r2SCAN on HSE06 geometries gives vanadium substituting for lanthanum in hexagonal La2O3 in No. 164 (charge +1, spin 1/2, about Cs symmetry, nucleus: La with 7 O at 2.37 to 2.72 Å, 3.97 Å from the atom with the most spin, mean of 2 alike) (remark: hardly checked against measurements for such a metal; the isotropic part lacks core polarization) an isotropic ¹³⁹La hyperfine coupling a of -3.21 MHz and an axial ¹³⁹La hyperfine coupling b (A∥ = a + 2b) of -0.23 MHz.